Simulation summary

Q: What does r²SCAN+rVV10 give for the reaction O-Fe(C5H5)* + H2O → O-Fe(OH)* + CpH (co-reactant's ligand exchange; following O-H* + FeCp2 → O-Fe(C5H5)* + CpH; the grafted Fe is bonded to one O and one OH of the surface) on hydroxylated (101) surface of α-cristobalite SiO2, 4.9 OH nm⁻², all single silanols (A = 1.63 nm² per surface cell)?
A: The ZPE contribution to the barrier height from an intermediate is -0.12 eV, the ZPE(TS) − ZPE(separated reactants) is -0.03 eV, the zero-point vibrational contribution to ΔE_ads in the pre-reaction state is 0.12 eV and the ΔE_ZPE of the overall reaction, from separated reactants to separated products is 0.02 eV.